Calculated properties

[ωB97M-V/SMD//B3LYP-D4] hydrolytic Si–O cleavage facilitated by aqueous ethylenediamine in a Si(OSiH₃)(OH)₂-OSiH₃ cluster representing SiO₂, 3 further explicit waters, etchant at 1 mol/L, associative path (remark: this method missed its lab check): Gibbs energy barrier at 25 °C (largest rise from the reactants or any minimum reached first) = 52.9 kJ/mol, log10 of the Eyring rate per bond in s⁻¹ (25 °C, 1 mol/L of etchant) = 3.5, log10 of the second-order Eyring rate constant per bond in L mol⁻¹ s⁻¹ (25 °C, dilute limit) = 3.7
[ωB97M-V/SMD//B3LYP-D4] the aqueous cleavage of the Si-N bond of Si(NH2)F2-NHSiH3 (a cluster model of silicon nitride) by acid hydrolysis with H3O⁺, 3 further explicit waters, etchant at 1 mol/L, an alternative to the lowest path found, associative path (remark: this method missed its lab check; ωB97M-V's Si-N barriers are far below those from measured etch rates): Gibbs energy barrier at 25 °C (largest rise from the reactants or any minimum reached first) = 42.8 kJ/mol
[r2SCAN-D4/SMD//B3LYP-D4] aqueous silicon nitride etch step in which water breaks the Si-N bond of the model cluster Si(OH)₃-NHSiH₃ with the help of ethylene diamine, 3 further explicit waters, etchant at 1 mol/L, an alternative to the lowest path found, associative path (remark: this method missed its lab check; ωB97M-V's Si-N barriers are far below those from measured etch rates): Gibbs energy barrier at 25 °C (largest rise from the reactants or any minimum reached first) = 64.1 kJ/mol
[LC-ωPBE-D3(BJ)/SMD//B3LYP-D4] the aqueous cleavage of the Si-N bond of SiF3-NHSi(OH)3 (a cluster model of silicon nitride) by OH⁻, 3 further explicit waters, etchant at 1 mol/L, an alternative to the lowest path found, associative path (remark: this method missed its lab check; ωB97M-V's Si-N barriers are far below those from measured etch rates): Gibbs energy barrier at 25 °C (largest rise from the reactants or any minimum reached first) = 64.4 kJ/mol
[ωB97M-V/SMD//B3LYP-D4] the aqueous cleavage of the Si-Ge bond of Si(GeH3)2F-GeH3 (a cluster model of SiGe) by water, 3 further explicit waters, in pure water, associative path (remark: this method missed its lab check; ωB97M-V's barriers for Ge and SiGe are far above those from measured etch rates): Gibbs energy barrier at 25 °C (largest rise from the reactants or any minimum reached first) = 81.4 kJ/mol, log10 of the Eyring rate per bond in s⁻¹ (25 °C, in pure water) = -1.5
[PBE0-D3(BJ)/SMD//B3LYP-D4] aqueous-phase Si–N bond scission by F⁻/NH₄⁺ in the SiN_x model cluster Si(NH₂)₂(OH)-NHSiH₃, 3 further explicit waters, etchant at 1 mol/L, its parts already together, associative path (remark: this method missed its lab check; probably overstates the barrier, as another protonated group would leave first; ωB97M-V's Si-N barriers are far below those from measured etch rates): Gibbs energy barrier at 25 °C (largest rise from the reactants or any minimum reached first) = 47.4 kJ/mol, log10 of the Eyring rate per bond in s⁻¹ (25 °C, 1 mol/L of preassociated etchant) = 4.5
[r2SCAN-D4/SMD//B3LYP-D4] Si–H oxidation in SiH(SiH₃)₂–H (Si model cluster) by ClO⁻(aq), 3 further explicit waters, etchant at 1 mol/L, an alternative to the lowest path found, one-step oxidation (remark: this method missed its lab check): Gibbs energy barrier at 25 °C (largest rise from the reactants or any minimum reached first) = 48.6 kJ/mol
[LC-ωPBE-D3(BJ)/SMD//B3LYP-D4] aqueous-phase hydrolysis of the Ge-Si linkage by water in the Ge(SiH₃)₂(OH)-SiH₃ cluster representing SiGe, 3 further explicit waters, in pure water, direct path with no adduct (remark: this method missed its lab check; ωB97M-V's barriers for Ge and SiGe are far above those from measured etch rates): Gibbs energy barrier at 25 °C (largest rise from the reactants or any minimum reached first) = 174.6 kJ/mol, log10 of the Eyring rate per bond in s⁻¹ (25 °C, in pure water) = -17.8
[r2SCAN-D4/SMD//B3LYP-D4] the aqueous cleavage of the Si-O bond of Si(CH=CH2)(OH)2-OSiH3 (a cluster model of a low-k film or a silane's monolayer) by H3PO4, 3 further explicit waters, etchant at 1 mol/L, associative path (remark: this method missed its lab check): Gibbs energy barrier at 25 °C (largest rise from the reactants or any minimum reached first) = 72.2 kJ/mol, log10 of the Eyring rate per bond in s⁻¹ (25 °C, 1 mol/L of etchant) = 0.2
[r2SCAN-D4/SMD//B3LYP-D4] Si–N scission reaction between F⁻ and a water-solvated silicon nitride cluster (Si(NH₂)₂F-NHSiH₃), 6 further explicit waters, etchant at 1 mol/L, associative path (remark: this method missed its lab check; probably overstates the barrier, as another protonated group would leave first; ωB97M-V's Si-N barriers are far below those from measured etch rates): Gibbs energy barrier at 25 °C (largest rise from the reactants or any minimum reached first) = 56.7 kJ/mol, log10 of the Eyring rate per bond in s⁻¹ (25 °C, 1 mol/L of etchant) = 2.9
[ωB97M-V/SMD//B3LYP-D4] HF₂⁻-induced splitting of the Si–Si linkage in Si(SiH₃)F₂-SiH₃ (a molecular model of silicon) in water with NH₄⁺ present, 3 further explicit waters, etchant at 1 mol/L, its parts already together, an alternative to the lowest path found, associative path (remark: this method missed its lab check; rough, as a constrained structure stands in for a saddle): Gibbs energy barrier at 25 °C (largest rise from the reactants or any minimum reached first) = 65.8 kJ/mol
[r2SCAN-D4/SMD//B3LYP-D4] aqueous cleavage of the B-O bond of B(OH)2-OPO(OH)2 (a cluster model of borophosphosilicate glass) by HF with H3O⁺, 3 further explicit waters, etchant at 1 mol/L, its parts already together, associative path (remark: this method missed its lab check): Gibbs energy barrier at 25 °C (largest rise from the reactants or any minimum reached first) = 29.7 kJ/mol, log10 of the Eyring rate per bond in s⁻¹ (25 °C, 1 mol/L of preassociated etchant) = 7.6